optB88-vdW run on Ru2GeSn (space group P4/mmm), (110) surface, t_film = 4.4 Å finished: workfunction = 4.84 eV
PBEsol run on Ca3Ag2 (space group P4/mbm), (101) surface, t_film = 11.4 Å finished: workfunction = 2.97 eV
PBEsol+SOC run on Fe5Si (space group P-3m1), (11-20) surface, t_film = 3.9 Å finished: workfunction = 4.95 eV
HSE06 run on Ca3CuN2O (space group P4/mmm), (110) surface, t_film = 4.9 Å finished: workfunction = 3.48 eV
HSE06 run on Ca3Zn4 (space group Immm), (010) surface, t_film = 11.1 Å finished: workfunction = 3.14 eV
r2SCAN+rVV10 run on HfTi2Te6, titanium-site aluminum in a sheet, site fraction 1/8 finished: workfunction = 5.15 eV
WC run on La3Pd6Zn2Al (space group P-3m1), (10-10) surface, t_film = 9.8 Å finished: workfunction = 3.08 eV
r2SCAN+D3(BJ) run on MgAuSb (space group F-43m), (110) surface, t_film = 11.4 Å finished: workfunction = 4.19 eV